Simulation summary

DFT-r2SCAN run on Sc4TiO8 (Amm2) finished: calculated density = 3.52 g/cm³, cohesive energy of the solid = 7.03 eV atom⁻¹
vdW-DF3-opt2 run on Li6GeSbSeS (I4mm, #107) finished: formation energy per atom = -0.9 eV atom⁻¹